YFe (#63) was studied in r2SCAN, where its density equals 5.45 g/cm³, its energy above competing phases equals 126 meV/atom, its cohesive energy equals 4.28 eV/atom and its states at Fermi level equals 0.75 per eV per atom.